Calculations on a single Rh impurity atom in glassy SiOₓ with x = 1.75 (mean over cells' lowest sites) with DFT (r2SCAN) (remark: not checked against measurements; the glass is a bond-switching model; charge or spin leaves the guest in some cells; an electronic state is unsure; inside a band) yield a (3+/2+) thermodynamic transition level above the valence band edge of -1.12 eV.

With r²SCAN with semicore states, we obtain for an O atom (bonded to 1 In, 1 Ga and 1 Zn at 1.80 to 2.39 Å) in amorphous InGaZnO_x (In/Ga/Zn molar ratio 1/4/1) (defect-free, quenched sample 8) (remark: such values missed their lab check; a learned potential made the glass; the sign means little, as η is near 1) a ¹⁷O C_Q of 5.21 MHz.

With hybrid DFT (HSE06), we obtain for substitutional F on the O site in amorphous Ga-Zn-O (Ga:Zn = 2:1) (at an O site originally bonded to Ga at 1.84 Å, Ga at 1.88 Å, Zn at 1.96 Å, Fermi level at the conduction band minimum, against ½F2 and ½O2) (remark: a learned potential made the glass; not checked against measurements; one site in one model; includes a lasting rearrangement of the glass) a defect formation energy, q = +1 of -0.45 eV.

Calculations on Zr(CH3CH(CH2)CH3)Br3 adsorbed on Al-terminated D023-ZrAl3(110) with rev-vdW-DF2 yield a Zr-H bond length of the adsorbed species of 2.21 Å and a maximum C-C bond length within the adsorbate of 1.55 Å.

Calculations on tetragonal (P4mm) PbZr0.5Ti0.5O3(001) sandwiched between short-circuited Ir(001) electrodes (16 cation planes thick, ending in (Zr,Ti)O2 below and PbO above, ordered alloy, fcc Ir strained to fit the film, abrupt single-domain model) with RPBE on r²SCAN+rVV10 geometries (remark: not checked against measurements) yield an energy per unit area for upward polarization relative to downward of -1.56 J/m².

With B3LYP-D4/C-PCM, we obtain for the intermediate in the aqueous oxidation of the Si-Si bond of SiH(OH)-Si on an edge of a ten-atom cage cut from silicon and capped with H, as on a (100) face (a cluster model of silicon) by H2O2 with NH3 (3 further explicit waters, etchant at 1 mol/L, its parts already together, multistep oxidation; at this point: adduct) a length of the Si–Si bond to the leaving group of 2.384 Å.

Calculations on SiCl* + H* → HCl* + Si* on Rh(211) with harmonic transition-state theory on optB88-vdW//rev-vdW-DF2 (remark: the same calculation in rev-vdW-DF2 missed its lab check on barriers; a lower path, on which other bonds change too, may exist; the path's real top is probably higher; probably too high; only an estimate, as no saddle converged; a reactant or product has no intact minimum) yield a log10 of the site-normalized forward rate constant in s⁻¹ at unit coverages, 200 °C of -14.9, a log10 of the site-normalized forward rate constant in s⁻¹ at unit coverages, 300 °C of -9.7 and a log10 of the site-normalized forward rate constant in s⁻¹ at unit coverages, 400 °C of -6.0.

Calculations on interstitial P in alpha-Al2O3 (R-3c) (charge -1, no free-carrier scattering, averaged over directions) with HSE06 (partly with r²SCAN force constants) + T-matrix and Boltzmann transport (remark: the same calculation in r2SCAN missed its lab check on dopants that give free carriers; the defect's scattering is probably a little low) yield a number density of defects degrading the 300 K lattice thermal conductivity by 10% of 1.3e+19 cm^-3 and a number density of defects degrading the 300 K lattice thermal conductivity by 50% of 2e+20 cm^-3.

With r²SCAN-D4//rev-vdW-DF2, we obtain for solid In(iPr-guan)2Cl (molecular crystal, space group P21/c, 4 formula units per primitive cell, hypothetical packing copied from the Al analogue) (remark: the same calculation in rev-vdW-DF2 missed its lab check on differences between like compounds) a static sublimation energy without vibrational contributions of 124.0 kJ/mol, an enthalpy of sublimation at 298 K, estimated as the static sublimation energy minus 2RT of 119.0 kJ/mol and a DFT-D4 dispersion term in the electronic sublimation energy of 81.8 kJ/mol.

Calculations on the homogeneous gas-phase protolytic reaction between RhH(CO)4 and HBr producing RhBr(CO)4 and H2 with ωB97M-V on a saddle from the learned potential OrbMol-v2 (remark: not checked against measurements; DFT didn't confirm this saddle) yield an Eel(TS) − ΣE_el(isolated reactants) for the singlet path of 122.4 kJ/mol.

With r²SCAN on r²SCAN+rVV10 geometries, we obtain for a C atom (in C2H5O; bonded to 2 H, O and C) of reacted EtOH (split into C2H5O (on C) and H (on C)) on bare diamond(100), with symmetric dimers (2×1) (coverage 0.99 per nm²) (remark: other products may be lower) a Bader atomic charge q(C) in the electronic ground state of 0.51 e, a C Bader charge (core-hole state, incl. hole charge) of -0.61 e and a Bader electrons gained by the adsorbate upon core-hole creation (overestimates the charge transfer) of 0.21.

Calculations on the Zn_Si–Fe_i center in silicon-I (in its lowest form at each charge) with DD-r²SCAN yield a relaxation volume (charge state -1, electron reservoir at the VBM) of 4.5 Å3, a relaxation volume ΔV_rel of the -1 charge state, Fermi energy at the conduction band edge of 7.2 Å3, a dE_f/dε_∥ ((001) biaxial strain, tension positive, charge state -1, EF = E_VBM) of -35 meV/%, a lowest slope of formation energy vs. tensile strain among defect orientations, uniaxial stress along [110], charge -1, Fermi level at the valence band maximum of -24 meV/% and a max. dE_f/dε over orientations (uniaxial stress ∥ [110], tensile ε > 0, q = -1, EF = E_VBM) of -9 meV/%.

With DFT (r2SCAN), we obtain for the 14 O atoms (those within 4 Å of the defect) at an O vacancy holding one H (charge -1; as H on metal; the missing O was bonded to 2 In and 2 Zn; nearest metals Zn at 1.7 Å, Zn at 1.9 Å, In at 2.4 Å, Zn at 2.5 Å and Ga at 3.2 Å) in amorphous InGaZnO_x (In/Ga/Zn molar ratio 3/1/1) (remark: not checked against measurements; a learned potential made the glass; it may ionize in a larger cell; metals trap two of the electrons, and in HSE06 such forms are almost never as stable as charge +1; includes a lasting rearrangement of the glass; without the cell's charged background, about 0.2 eV higher per unit of positive charge) an average defect-induced change in the initial-state O 1s binding energy of the same atoms of 0.02 eV.

Calculations on the bimolecular gas-phase exchange Ga(C2H5)2F + Zn(C2H5)2 → Ga(C2H5)3 + Zn(C2H5)F with collision-limit rate theory on PW6B95-D3(BJ)//ωB97X-D3(BJ) (remark: not checked against measurements; no saddle was found, and the real rate may be far lower) yield a log10 of an upper limit on the rate constant (cm³ molecule⁻¹ s⁻¹) at 100 °C in the high-pressure limit of -12.3, a log10 of an upper limit on the rate constant (cm³ molecule⁻¹ s⁻¹) at 200 °C in the high-pressure limit of -11.8, a log10 of an upper limit on the rate constant (cm³ molecule⁻¹ s⁻¹) at 300 °C in the high-pressure limit of -11.4 and a log10 of an upper limit on the rate constant (cm³ molecule⁻¹ s⁻¹) at 400 °C in the high-pressure limit of -11.2.

With r²SCAN+rVV10, we obtain for monoclinic (P21/c) Hf0.5Zr0.5O2 with Al on 6.25% of the cation sites, Gd on 6.25% of the cation sites and compensating vacancies on 3.12% of the O sites (stress-free, one quasi-random Hf14Zr14Al2Gd2O62 cell) (remark: not checked against measurements; a more distorted form of the stress-free monoclinic phase is lower) an energy referenced to the polar Pca21 structure of -19.2 meV per formula unit.

Calculations on gaseous GeH2(PH3) (name: dihydrido(phosphine)germanium) with binary-encounter-Bethe (BEB) theory on G0W0 levels//ωB97X-D3(BJ) (remark: not checked against measurements) yield a total electron-impact ionization cross section Q_ion(10 eV) of 0.608 Å², a total electron-impact ionization cross section Q_ion(12 eV) of 1.56 Å², a total electron-impact ionization cross section Q_ion(15 eV) of 3.20 Å², a total electron-impact ionization cross section Q_ion(20 eV) of 5.85 Å², a total electron-impact ionization cross section Q_ion(30 eV) of 8.93 Å² and a total electron-impact ionization cross section Q_ion(50 eV) of 10.5 Å².

With hybrid DFT (HSE06), we obtain for the S_O–H_i center in alpha-quartz silicon dioxide (net spin 1 μB at charge +2 and 0 μB at charge +1, in a metastable form at charge +1) (remark: the same atoms are lower as another defect; the pair isn't bound at some charges; such values missed their lab check) a full width at half maximum of the emission band at 0 K for electron capture at charge +2 of 0.61 eV.

With PBEsol on r²SCAN geometries, we obtain for Nb migration by the vacancy mechanism in HfC (Fm-3m) (on Hf's site, paired with a vacancy of Hf) (remark: not checked against measurements; activation energies built on it missed their lab check) an activation energy for migration in three dimensions of 6.26 eV and an energy of the highest solute–vacancy exchange transition state above the lowest-energy solute–vacancy pair of 6.28 eV.

With RPBE ΔSCF on r²SCAN+rVV10 geometries, we obtain for a C atom (bonded to 3 H and C; one of 12 alike) of intact adsorbed Hf(OtBu)4 on Ru(0001) slab with an ordered (2×2) overlayer of O adatoms in threefold hcp positions (¼ monolayer) (coverage 0.57 per nm²) (remark: not checked against measurements; a bond of the surface opens) a core-level C 1s binding-energy shift (relative to C bonded to 3 H and C in gaseous Hf(OtBu)4, after adding the adsorbate-free surface's work function) of -0.23 eV.

With hybrid DFT (HSE06), we obtain for the Mg_Ga–O_P center in zinc-blende gallium(III) phosphide (F-43m, No. 216) (in its lowest form at each charge) (remark: not checked against measurements) a lowest principal value of the defect elastic dipole, q = -2, Fermi energy at the valence-band maximum (expansion positive) of -10.2 eV, an elastic dipole tensor, middle principal component, q = -2, EF at VBM, positive if the defect expands the lattice of -8.9 eV and a largest principal value of the elastic dipole tensor in charge state -2 with the Fermi level at the VBM (positive for lattice expansion) of 4.5 eV.

With PBEsol on r²SCAN+rVV10 geometries, we obtain for Zn-doped CaTiO3 perovskite (1 Zn replacing Ca per 8 f.u.) (stress-free, space group Pm, pseudocubic axes a ≤ b ≤ c) (remark: not checked against measurements) an average Born effective charge of Ti along the a axis of 6.75 e, an average Born effective charge of Ti along the b axis of 6.69 e, a ⟨Z*cc⟩ of Ti of 5.97 e, an average Born effective charge of O along the a axis of -3.06 e, an average Born effective charge of O along the b axis of -3.04 e and a ⟨Z*cc⟩ of O of -2.81 e.

With r²SCAN+rVV10//rev-vdW-DF2, we obtain for CH2CNH adsorbed on Al/Cu-terminated η2-CuAl(001) (axes b < c < a) (remark: the same calculation in rev-vdW-DF2 missed its lab check) a binding energy to the surface (negative if bound) of -2.91 eV and an E_form (ref. CH4(g), NH3(g), H2(g)) of 1.87 eV.

With harmonic transition-state theory on rev-vdW-DF2, we obtain for the reaction Ni(CO)* → Ni* + CO* on Ni-terminated δ-Ni2Si(100) (axes b < a < c) precovered with 15.3 Si per nm² (1.05 nm² cell) (remark: this method missed its lab check on clean surfaces' barriers; the barrier may be far too high, as the path may not begin at the reactant's lowest pose) a log10 k_fwd (s⁻¹) at 200 °C of 3.2, a log10 k_fwd (s⁻¹) at 300 °C of 4.8 and a log10 k_fwd (s⁻¹) at 400 °C of 6.0.

Calculations on a Ga atom (bonded to 4 O; 3.31 Å from the defect) at an O vacancy holding one H (charge -1; as H on metal; the missing O was bonded to 2 Ga and 2 Zn; nearest metals Ga at 1.8 Å, Zn at 2.2 Å, Ga at 2.4 Å, Zn at 3.3 Å and Ga at 3.6 Å) in amorphous In-Ga-Zn oxide (In:Ga:Zn = 1:3:2) with DFT (r2SCAN) (remark: not checked against measurements; a learned potential made the glass; metals trap two of the electrons, and in HSE06 such forms are almost never as stable as charge +1; without the cell's charged background, about 0.2 eV higher per unit of positive charge; with the core hole its sign may differ) yield a Ga 1s BE shift (initial state only) vs. mean Ga BE of the defect-free film of -0.09 eV and an initial-state Ga 1s core-level shift (CLS) from the same atom's binding energy in the pristine structure of -0.31 eV.